With HSE06, we obtain for the N_S defect (site 2 of 3) in monoclinic Ce1 K1 S4 Si1 (P2_1/m) (12.5% N-doped) a calculated energy of the lowest unoccupied state relative to the highest occupied state of 2.003 eV, a total spin moment m_s of the cell of 1 μB and a largest single-site spin moment (m_max) of 0.976 μB.
With PBEsol, we obtain for hexagonal Al1 Au2 Zr1 (10-10) (P6_3/mmc) (film 3.8 angstroms in thickness) a density of states N(E) averaged over approximately E_F ± 0.2 eV of 1.202 states/eV per atom.
Calculations on the F_Cl defect in a sheet of Cd1 Cl1 I1 (substitution level 1/12) with HSE06 (remark: doubtful) yield an ionization potential (IP) of 7.08 eV.
With SevenNet-l3i5 (machine-learned potential), we obtain for monoclinic Fe1 Ni4 Pd6 Ru1 (C2/m) an E_f of 0.03 eV/atom.
Calculations on the Sc_Mg defect in tetragonal Ca2 Cu4 Mg1 (I4/mcm) (substitution level 1/4) with r2SCAN yield an energy of substitution of -0.15 eV.
With PET-OMat-S (machine-learned potential), we obtain for tetragonal Bi1 Ga1 Ge2 (110) (I-42d) (film 8.5 angstroms in thickness) a surface energy γ of 0.53 J/m2.
With PBEsol, we obtain for rhombohedral Al2 La1 Mg1 Pt4 (11-20) (R-3m) (film 8.6 angstroms in thickness) a density of states N(E) averaged over approximately E_F ± 0.2 eV of 0.447 states/eV per atom.
With SOGGA11, we obtain for rhombohedral Al6 Ge4 Pt1 Y2 (R-3m) a density of states N(E) averaged over approximately E_F ± 0.4 eV of 0.226 states/eV per atom.